When an O atom (bonded to 1 Ga and 3 Zn; to 1 Ga and 2 Zn without the defect; 3.77 Å from the defect) at interstitial H (charge +1; as a hydroxyl; nearest metals Ga at 2.4 Å, Zn at 2.5 Å, In at 2.9 Å, Zn at 2.9 Å and Zn at 3.0 Å) in low-density a-InGaZnO4 model with ρ = 5.24 g·cm⁻³ is calculated with r2SCAN meta-GGA (remark: not checked against measurements; a learned potential made the glass; includes a lasting rearrangement of the glass; without the cell's charged background, about 0.2 eV higher per unit of positive charge; with the core hole its sign may differ), the initial-state O 1s binding energy relative to the average for oxygen in the defect-free film is 0.07 eV and the initial-state ΔBE(O 1s) vs. the same atom without the defect is 0.20 eV.